Calculations on gaseous CoCl(CO)⁺ (quartet, cation of: carbonylchlorocobalt) with ωB97X-D3(BJ) yield a Co–Cl distance of 2.051 angstrom, a Co–C distance of 2.084 angstrom and a carbon–cobalt–chlorine angle of 168 deg. With ωB97X-D3(BJ), we obtain for the gas-phase silylation Co(tmeda)Cl2 + Si2H6 → Co(tmeda)(SiH3)Cl + SiH3Cl (tmeda: tetramethylethylenediamine) a bond length r(Co–Cl) (reactant 1, reacting bond) of 2.21 angstrom, a Mayer bond order of the reacting Co-Cl bond in the first reactant of 0.85, a Co partial charge in the first reactant (Hirshfeld scheme) of 0.26 e, a r_Si–Si (reacting bond, reactant 2) of 2.33 angstrom, a bond order (Mayer) of the second reactant's Si-Si bond involved in the reaction of 0.95 and a Hirshfeld partial charge on Si at the reaction site of the second reactant of 0.2 e. Calculations on gaseous CoCl2(tmeda) (tmeda: tetramethylethylenediamine) with PBE0-D3(BJ) yield a Co-Cl internuclear separation (center-ligand) of 2.201 angstrom, a Co-N internuclear separation (center-ligand) of 2.127 angstrom, an IAO atomic charge at the Co centre of 1.18 e and a net atomic charge of the central cobalt atom by Bader partitioning of 1.18 e. With ωB97X-D3(BJ), we obtain for an intermediate of the gas-phase ligand exchange CoCl2 + AlH3 → CoHCl + AlH2Cl (quartet, with both the old and the new bonds) a distance between the Co and Cl atoms whose bond is broken in the reaction of 2.30 angstrom, a Mayer bond order of the reaction's scissile Co–Cl bond of 0.60, a distance between the Al and H atoms whose bond is broken in the reaction of 1.73 angstrom, a Mayer bond order of the reaction's scissile Al–H bond of 0.47, a Co–H distance (bond formed in the reaction) of 1.69 angstrom and a MBO(Co–H) for the bond formed during the reaction of 0.49.